ScHf5Fe6 (space group Immm) by r²SCAN => unscreened plasma energy of the conduction electrons 3.99 eV, minimum unscreened plasma energy over polarizations 3.90 eV, lowest plasmon energy 16.19 eV, solar energy absorption of an opaque layer 49 %, luminous transmittance of a 10 nm thick film 21 %, hyperbolic window width 0.00 eV
Ba3CaNi (space group Pm-3m) by r²SCAN => unscreened plasma energy of the conduction electrons 2.61 eV, lowest plasmon energy 6.52 eV, Q_LSP (−ε′/ε″) at 633 nm 0.68, solar energy absorption of an opaque layer 41 %, luminous transmittance of a 10 nm thick film 42 %, mean interband ε″ (800–2500 nm) 27